First-principles data

- HfMoO4 (space group C2/m), temperature: 600: r2SCAN meta-GGA share of the heat-carrying phonons' scattering that is by four-phonon collisions at 600 K by the Boltzmann equation in r2SCAN 9.0 %, free path beyond which half of the heat is carried at 600 K by the Boltzmann equation in r2SCAN 12.0 nm